Computed values

* SrBi2Se4 [R-3m], at 300 K: r²SCAN+rVV10 a-axis lattice thermal conductivity of a single 100 nm grain 2.1 W m-1 K-1, lattice contribution to the thermal conductivity along b within one grain of size 100 nm 2.1 W m-1 K-1, phonon thermal conductivity in the c direction inside one 100 nm grain 0.50 W m-1 K-1
* Sr<sub>2</sub>FePtO<sub>6</sub> [P2<sub>1</sub>/c], at 600 K: r²SCAN+U a-axis lattice thermal conductivity of a single 100 nm grain 1.4 W m-1 K-1, lattice contribution to the thermal conductivity along b within one grain of size 100 nm 1.5 W m-1 K-1, phonon thermal conductivity in the c direction inside one 100 nm grain 1.3 W m-1 K-1
* LiCaAs [Pnma], at 300 K: r2SCAN a-axis lattice thermal conductivity of a single 100 nm grain 4.2 W m-1 K-1, lattice contribution to the thermal conductivity along b within one grain of size 100 nm 4.7 W m-1 K-1, phonon thermal conductivity in the c direction inside one 100 nm grain 3.1 W m-1 K-1
* Ba2MgP2 [Cmc21], at 600 K: r²SCAN+rVV10 a-axis lattice thermal conductivity of a single 100 nm grain 1.6 W m-1 K-1, lattice contribution to the thermal conductivity along b within one grain of size 100 nm 0.72 W m-1 K-1, phonon thermal conductivity in the c direction inside one 100 nm grain 1.0 W m-1 K-1
* Sr<sub>2</sub>MgBiSb [Cmc2<sub>1</sub>], at 600 K: r²SCAN+rVV10 a-axis lattice thermal conductivity of a single 100 nm grain 0.88 W m-1 K-1, lattice contribution to the thermal conductivity along b within one grain of size 100 nm 0.50 W m-1 K-1, phonon thermal conductivity in the c direction inside one 100 nm grain 0.62 W m-1 K-1
* CeMnAsO [P4/nmm], at 300 K: r2SCAN a-axis lattice thermal conductivity of a single 100 nm grain 7.2 W m-1 K-1, lattice contribution to the thermal conductivity along b within one grain of size 100 nm 7.2 W m-1 K-1, phonon thermal conductivity in the c direction inside one 100 nm grain 1.6 W m-1 K-1
* MnV<sub>2</sub>TeO<sub>7</sub> [P-1], at 600 K: r²SCAN+U a-axis lattice thermal conductivity of a single 100 nm grain 2.6 W m-1 K-1, lattice contribution to the thermal conductivity along b within one grain of size 100 nm 2.3 W m-1 K-1, phonon thermal conductivity in the c direction inside one 100 nm grain 1.6 W m-1 K-1
* Tl2PbZrS4 [C2/c], at 300 K: r²SCAN+rVV10 a-axis lattice thermal conductivity of a single 100 nm grain 0.64 W m-1 K-1, lattice contribution to the thermal conductivity along b within one grain of size 100 nm 0.84 W m-1 K-1, phonon thermal conductivity in the c direction inside one 100 nm grain 0.80 W m-1 K-1
* Ca<sub>2</sub>NiTeO<sub>6</sub> [P2<sub>1</sub>/c], at 600 K: r²SCAN+U a-axis lattice thermal conductivity of a single 100 nm grain 2.5 W m-1 K-1, lattice contribution to the thermal conductivity along b within one grain of size 100 nm 2.4 W m-1 K-1, phonon thermal conductivity in the c direction inside one 100 nm grain 2.6 W m-1 K-1
* Co<sub>3</sub>O<sub>2</sub>F<sub>4</sub> [P2<sub>1</sub>/c], at 600 K: r²SCAN+U a-axis lattice thermal conductivity of a single 100 nm grain 2.8 W m-1 K-1, lattice contribution to the thermal conductivity along b within one grain of size 100 nm 2.9 W m-1 K-1, phonon thermal conductivity in the c direction inside one 100 nm grain 4.0 W m-1 K-1
* Mg<sub>7</sub>SiN<sub>6</sub> [Ibam], at 600 K: r2SCAN a-axis lattice thermal conductivity of a single 100 nm grain 3.8 W m-1 K-1, lattice contribution to the thermal conductivity along b within one grain of size 100 nm 3.8 W m-1 K-1, phonon thermal conductivity in the c direction inside one 100 nm grain 3.3 W m-1 K-1
* Mg<sub>2</sub>PdO<sub>4</sub> [Imma], at 300 K: r2SCAN a-axis lattice thermal conductivity of a single 100 nm grain 14 W m-1 K-1, lattice contribution to the thermal conductivity along b within one grain of size 100 nm 24 W m-1 K-1, phonon thermal conductivity in the c direction inside one 100 nm grain 12 W m-1 K-1